First-principles data

Task: estimate the PBEsol ΔSCF on r²SCAN+rVV10 geometries result for a C atom (bonded to 3 H and Al; one of 2 alike) of intact adsorbed AlMe2F on OH-terminated α-cristobalite SiO2(101) bearing 4.9 single Si–OH groups per square nanometer (at a coverage of 0.61/nm²) (remark: its lab check passed, but had no case like this).
Answer: C 1s core-level binding energy (CLBE, from the surface's pre-adsorption vacuum level, aligned to one measured peak) 288.86 eV